{"formula": "P(OEt)3 adsorbed on bare Cu(111)", "case": "not dissociated, surface concentration 0.67E14 cm-2", "xc": "r2SCAN+rVV10", "shortest adsorbate–surface O–Cu distance [Å]": 2.37, "shortest adsorbate–surface P–Cu distance [Å]": 2.20, "largest change in P–O bond distance upon adsorption [Å]": -0.042, "largest change in C–O bond distance upon adsorption [Å]": 0.016}